Calculations on Ca3SiS (P3m1) with PET-OMat-S (machine-learned potential) yield a lowest zone-center optical phonon frequency (negative if imaginary) of 66.80 cm⁻¹.